DFT results

Formula & Space group & Case & Theory & Remark & Result & experiment \\
\hline
InGa2Sb3 (indium gallium antimonide) & #156 & - & PBEsol & - & lowest optical phonon at the zone centre (negative if imaginary) 31.14 cm⁻¹ & - \\
Ga2SeS & P-6m2 & -1.5% biaxial strain in the (0001) plane, other dimensions held & PBE+D3(BJ) & - & lowest optical phonon at the zone centre (negative if imaginary) 24.64 cm⁻¹ & - \\
PbSSeZn & #156 & - & PET-MAD-S 1.6 (machine-learned potential) & - & lowest optical phonon at the zone centre (negative if imaginary) -28.37 cm⁻¹ & - \\
wurtzite AlSb & P63mc & - & PBEsol & - & lowest optical phonon at the zone centre (negative if imaginary) 44.31 cm⁻¹ & - \\
SbScSe2Te & #160 & - & PET-OMAD-S+D3(BJ) (machine-learned potential) & - & lowest optical phonon at the zone centre (negative if imaginary) 55.82 cm⁻¹ & - \\
LaIn6 & P4/nbm & - & MACE-MPA-0 (machine-learned potential) & - & lowest optical phonon at the zone centre (negative if imaginary) 17.24 cm⁻¹ & - \\
GaS & - & sheet & PET-OMat-S+D3(BJ) (machine-learned potential) & - & lowest optical phonon at the zone centre (negative if imaginary) 68.76 cm⁻¹ & - \\
lanthanum yttrium oxide & #164 & +1% biaxial strain in the (10-10) plane, other dimensions held & MACE-MPA-0 (machine-learned potential) & - & lowest optical phonon at the zone centre (negative if imaginary) 63.34 cm⁻¹ & - \\
Al4Ta3C6 (aluminum tantalum carbide) & #166 & - & PET-OMAD-S (machine-learned potential) & - & lowest optical phonon at the zone centre (negative if imaginary) 79.69 cm⁻¹ & - \\
wurtzite cadmium sulfide & - & -2.4% biaxial strain in the (0001) plane & PET-MAD-S 1.6+D3(BJ) (machine-learned potential) & - & lowest optical phonon at the zone centre (negative if imaginary) 36.06 cm⁻¹ & - \\
Hf2Zr2TiN5 (hafnium zirconium titanium nitride) & #71 & - & PET-OMat-S (machine-learned potential) & - & lowest optical phonon at the zone centre (negative if imaginary) 112.0 cm⁻¹ & - \\
wurtzite gallium phosphide & - & +2.4% uniaxial strain along [11-20] & PBEsol & - & lowest optical phonon at the zone centre (negative if imaginary) 72.34 cm⁻¹ & - \\
BaSrNb2O6 & R-3m & on the lattice of BaSrTi2O6 & LDA & - & lowest optical phonon at the zone centre (negative if imaginary) -68.97 cm⁻¹ & - \\
WC-type niobium nitride & #187 & -2.4% biaxial strain in the (10-10) plane & PET-OMat-S (machine-learned potential) & - & lowest optical phonon at the zone centre (negative if imaginary) 546.3 cm⁻¹ & - \\
GePdPt3Si3 & #6 & - & PET-OMAD-S (machine-learned potential) & - & lowest optical phonon at the zone centre (negative if imaginary) 32.75 cm⁻¹ & - \\
intermetallic Al2Mo & #225 & on the lattice of Al2Cu & PBE & - & lowest optical phonon at the zone centre (negative if imaginary) 314.9 cm⁻¹ & - \\
intermetallic CoCuAl2 & #160 & - & EAM (force field) & doubtful: it relaxed to a cell whose proportions differ from the given one's by over 8% & lowest optical phonon at the zone centre (negative if imaginary) 89.17 cm⁻¹ & - \\
Ni2InSb (nickel indium antimonide) & #71 & at 6 GPa & PET-OMat-S (machine-learned potential) & - & lowest optical phonon at the zone centre (negative if imaginary) 85.26 cm⁻¹ & - \\
intermetallic Li4Sr & #194 & - & PET-OMat-S (machine-learned potential) & - & lowest optical phonon at the zone centre (negative if imaginary) 51.68 cm⁻¹ & - \\
CrRh3 & Pm-3m & - & r2SCAN & doubtful & lowest optical phonon at the zone centre (negative if imaginary) 170.3 cm⁻¹ & - \\
CHfNW & #123 & - & SevenNet-l3i5 (machine-learned potential) & - & lowest optical phonon at the zone centre (negative if imaginary) -269.3 cm⁻¹ & - \\
CdZn2O3 (cadmium zinc oxide) & #44 & +1.5% biaxial strain in the (001) plane, other dimensions held & PBEsol & - & lowest optical phonon at the zone centre (negative if imaginary) 81.10 cm⁻¹ & - \\
Al4As3B4N4P & #187 & +4.5% biaxial strain in the (0001) plane & r2SCAN+D3(BJ)-ATM & - & lowest optical phonon at the zone centre (negative if imaginary) -31.20 cm⁻¹ & - \\
hexagonal lanthanum oxide & #164 & +3% biaxial strain in the (0001) plane & r2SCAN & - & lowest optical phonon at the zone centre (negative if imaginary) 101.7 cm⁻¹; mean electronic relative permittivity 4.494; long-wavelength refractive index (mean over directions) 2.120; birefringence (extraordinary less ordinary index) 0.001 & unstrained La2O3 (P-3m1): electronic permittivity 4 (refractive index squared), refractive index 1.89 (at 2000 nm) \\